{"formula": "La17Sc6WO36", "sg": "P1", "xc": "DFT-HSE06", "formation energy per atom [eV/atom]": -3.45}
{"formula": "Tl8Ti8W7TeO40F8", "sg": "C2", "xc": "r2SCANh", "formation energy per atom [eV/atom]": -2.50}
{"formula": "Sc3MgPt2", "sg": "P-3m1", "xc": "DFT-r2SCAN", "formation energy per atom [eV/atom]": -0.95}
{"formula": "Fe7Al", "sg": "P4/mmm", "xc": "DFT-r2SCAN", "formation energy per atom [eV/atom]": -0.04}
{"formula": "Ba2ZrSe2S2", "sg": "I4/mmm", "xc": "r2SCAN+rVV10", "formation energy per atom [eV/atom]": -2.21}
{"formula": "D0a NbPt3", "xc": "DFT-PBEsol", "formation energy per atom [eV/atom]": -0.69}
{"formula": "CuSbS3", "sg": "P21/c", "xc": "DFT-HSE06", "formation energy per atom [eV/atom]": -0.18}
{"formula": "BiInSe", "sg": "Pnma", "xc": "DFT-HSE06", "formation energy per atom [eV/atom]": -0.43}
{"formula": "Cd11Zn4PtTe16", "sg": "I-42m", "xc": "HSEsol", "formation energy per atom [eV/atom]": -0.49}
{"formula": "SrSn3", "sg": "R-3m", "xc": "r2SCAN+rVV10", "formation energy per atom [eV/atom]": -0.44}
{"formula": "rock-salt ZrC", "sg": "Fm-3m", "xc": "DFT (LDA)", "formation energy per atom [eV/atom]": -0.93, "observed": "formation enthalpy -1.03 eV/atom (cubic)"}
{"formula": "Zn6Ti36CN23", "sg": "Cm", "case": "spin-restricted", "xc": "DFT-r2SCAN", "formation energy per atom [eV/atom]": -1.50}
{"formula": "Co12Al36C", "sg": "Cm", "case": "spin-restricted", "xc": "DFT-r2SCAN", "formation energy per atom [eV/atom]": -0.30}
{"formula": "Sr24W7AsO48", "sg": "P-1", "xc": "r2SCANh", "formation energy per atom [eV/atom]": -2.90}
{"formula": "GaS2", "sg": "P-1", "xc": "r2SCAN+rVV10", "formation energy per atom [eV/atom]": -0.56}
{"formula": "ScCu4Zn8", "sg": "I4/mmm", "xc": "DFT-r2SCAN", "formation energy per atom [eV/atom]": -0.20}